Calculated properties

According to DFT (r2SCAN), Mo3IrRuAl3 (P3m1) has a volume per atom of 16 Å³/atom.

At the HSEsol level, Cs2LiGaCl6 (P-3m1) shows a theoretical direct gap E_g,dir of 4.811 eV.

According to hybrid DFT (HSE06), CaAl2As2 (R-3m) (cell parameters taken from CaIn2As2) has a theoretical direct gap E_g,dir of 0.627 eV.

According to DFT (r2SCAN), SnSi5 (P3m1) (remark: doubtful: the gap is so narrow that the bands may be inverted) has a m_h* (harmonic average over directions) of 0.195 m₀.

At the HSE12 level, IrSiGe (Pmn2_1) shows an average DOS within approximately ±0.2 eV of the Fermi level of 0.234 states/eV per atom, a modulus of rigidity (Hill average) of 94.93 GPa, an E_Hill of 241.0 GPa, a Hill-averaged Poisson ratio of 0.269, an aggregate compressional wave velocity V_P of 5.456 km s⁻¹ and a polycrystalline shear wave velocity of 3.065 km s⁻¹.

According to GFN1-xTB (tight binding), AlB3N4 (Pm) (uniaxial strain ε = -1% along [001]) has a volume per atom of 8 Å³/atom.

According to DFT (r2SCAN), ordered GaP0.5Sb0.5 (P3m1) (uniaxial strain ε = +1% along [1-100]) has an average DOS within approximately ±0.2 eV of the Fermi level of 0.025 states/eV per atom, a ΔE vs. the undeformed cell of 0.814 meV atom⁻¹ and a σ (uniaxial, tension positive) of 1.063 GPa.

At the r²SCAN+rVV10 level, TiCo7 (Fm-3m) (cell parameters taken from TiRh7) (remark: doubtful) shows an average DOS within approximately ±0.2 eV of the Fermi level of 0.537 states/eV per atom, a DOS spin polarization near E_F of -22.87 % and a max. atomic spin moment m_s of 2.014 μ_B.

According to DFT (r2SCAN), Y2Sc2AlN5 (R3m) (uniaxial strain ε = +2% along [1-100]) has a volume per atom of 12 Å³/atom.

According to DFT (LDA), Na4OBrI (I4mm) has a m_h* (harmonic average over directions) of 1.744 m₀.

At the DFT (LDA) level, CaNiAlSi2 (I-4m2) shows an average DOS within approximately ±0.2 eV of the Fermi level of 0.248 states/eV per atom.

According to evGW0@PBEsol, Cu2AlBSe4 (I-4) (uniaxial strain ε = +1.5% along [001]) has a theoretical direct gap E_g,dir of 2.422 eV.